{"compound": "Ca6SnS8", "space_group": "#225", "method": "HSE06", "atomic volume [A^3/atom]": 24.3}
{"compound": "HfRuCoAl", "space_group": "#216", "method": "LDA", "atomic volume [A^3/atom]": 13.8}
{"compound": "L21 MnCo2Si", "method": "SCAN", "density of states N(E) averaged over approximately E_F ± 0.2 eV [states/eV per atom]": 0.282, "Fermi-surface average of v_F [10⁵ m/s]": 5.570, "electron spin polarization in an energy window around E_F [%]": 99.26, "largest on-site spin moment [μ_B]": 3.132, "measured": "ordered moment 3.57 μB (Heusler, for Mn)"}
{"compound": "B2 RhAl", "system": "ε = +2% along [110], all other strain components zero", "method": "vdW-DF-cx", "density of states N(E) averaged over approximately E_F ± 0.2 eV [states/eV per atom]": 0.347, "Fermi-surface average of v_F [10⁵ m/s]": 4.928, "E_strain [meV/atom]": 5.430, "uniaxial stress (+ tensile, − compressive) [GPa]": 6.456}